Calculated properties

At the HSE06 hybrid DFT level, tetragonal Al1 Rh2 Ta1 (100) (I4/mmm, No. 139) (6.1 Å thick film) (remark: doubtful) shows a work function Φ of 4.52 eV.
According to rMS-RPBEl, a substitutional Ag impurity at the Ni site (Ag_Ni) in CuAl2-type Ta2Ni (1 of 8 replaced) (remark: doubtful: it includes the strain energy of another functional's geometry) has a substitutional energy of 2.31 eV.
At the GGA-PBEsol level, a substitutional Nb impurity at the Ti site (Nb_Ti) in trigonal ordered Hf0.75Ti0.25As (P3m1, No. 156) (1 of 4 replaced) shows a density of states within about 0.4 eV of the Fermi energy of 0.359 states/eV per atom.
According to PET-OMat-S (machine-learned potential), TiMnTe8 (P422) has an E_f of -0.21 eV per atom.